{"compound": "rhombohedral ordered K0.5Na0.5SrCl3", "space_group": "R3, No. 146", "method": "PBEsol", "mean atomic volume [Å3/atom]": 30}
{"compound": "monoclinic GaNa4Br5", "space_group": "C2/m, No. 12", "method": "r2SCAN", "mean atomic volume [Å3/atom]": 27}
{"compound": "trigonal Hf10Si6C", "space_group": "P-31m, No. 162", "method": "r2SCAN", "mean atomic volume [Å3/atom]": 17}
{"compound": "tetragonal Al4Ni3Ru", "space_group": "P4/mmm, No. 123", "method": "SevenNet-0 (machine-learned potential)", "mean atomic volume [Å3/atom]": 12}
{"compound": "hexagonal ordered ZrIrIn0.5Al0.5", "space_group": "P-6m2, No. 187", "method": "PET-OMAD-S (machine-learned potential)", "mean atomic volume [Å3/atom]": 17}
{"compound": "monoclinic Ta2TiSe4", "space_group": "C2/m, No. 12", "method": "r2SCAN", "mean atomic volume [Å3/atom]": 20}
{"compound": "Ni5PdGe3", "space_group": "Amm2", "method": "HSE06", "remark": "doubtful: it relaxed to a cell whose proportions differ from the given one's by over 8%", "mean atomic volume [Å3/atom]": 12}
{"compound": "orthorhombic CuLi7", "space_group": "Fmmm, No. 69", "method": "LDA", "mean atomic volume [Å3/atom]": 16}